DFT results

When a neutral oxygen monovacancy in SeO2 [P42/mbc] (8g site at (0.36, 0.86, 0.25), under O-rich conditions) is calculated with r2SCAN+rVV10, the unrelaxed formation energy is 2.38 eV and the change of net moment is 0.0 μB.

We ran r²SCAN on the (001) surface of ZnBeSe2 [P-4m2] (ending in half a plane of Zn over Se, from the bulk band edges) and found that its ionization energy is 5.40 eV.

When an indium monovacancy complexed with hydrogen at an interstitial site in InGaZnO4 [P2/m] (ordered arrangement of the alloy atoms) is calculated with PBE0, the binding energy (positive if they attract) (v_In(-2) + H_i(+1) → v_In–H_i(-1)) is 2.22 eV and the binding energy (positive if they attract) (v_In(-3) + H_i(+1) → v_In–H_i(-2)) is 2.42 eV.

We ran r²SCAN on the (201) surface plane of Th2NiB10 [Pbam] (top layer 2 B, then B) and found that its surface energy is 1.74 J/m2.

When a configurationally random alloy of Ga0.923B0.077N [F-43m] is calculated with r²SCAN, the volume is 10.9 Å³/atom.

When the (110) surface plane of Mg3Ta2O8 [C2/c] (top layer 2 O, then Mg) is calculated with r²SCAN, the outer atoms move out from slab middle (O) is -0.15 Å.

We ran r2SCAN+rVV10 on Co(C10H8N2)(C2O4) [C2] and found that its layer thickness between outermost nuclei is 4.15 Å, its layer spacing in the crystal is 5.39 Å and its shortest contact between layers is 2.25 Å.

We ran r2SCAN with HSE06 band edges on Zn vacancy in MgZn3S4 [P-43m] (in the growth that favours it most) (remark: further charges may be stable) and found that its formation energy with Fermi level at valence band top (charge +4) is 1.59 eV, its formation energy with Fermi level at valence band top (charge +3) is 1.42 eV, its formation energy with Fermi level at valence band top (charge +2) is 1.62 eV, its formation energy with Fermi level at valence band top (charge 0) is 2.87 eV, its formation energy with Fermi level at valence band top (charge -1) is 3.56 eV and its formation energy with Fermi level at valence band top (charge -2) is 5.12 eV.

We ran r²SCAN on Ba2BiCoO6 [I4/mmm] and found that its net moment is 0.00 μB/atom.

When NdTe3 [Cmcm] is calculated with r2SCAN+rVV10 (remark: 4f levels left out), the exfoliation energy is 22.8 meV/Å², the exfoliation energy is 54 meV/atom, the layer states at Fermi level is 0.20 per eV per atom, the layer work function is 5.07 eV and the layer thickness between outermost nuclei is 9.39 Å.

We ran r2SCAN with HSE06 band edges on substitutional aluminum on the silicon site in Ga2Si2O7 [P21/c] (Δμ at the growth limit of lowest defect ΔHf) and found that its formation energy with Fermi level in mid gap is 0.92 eV.

When substitutional praseodymium on the tin site in Zr3Sn2Se8 [C2/m] (Δμ at the growth limit of lowest defect ΔHf) is calculated with r2SCAN+rVV10 with HSE06 band edges, the formation energy with Fermi level in mid gap is -0.01 eV.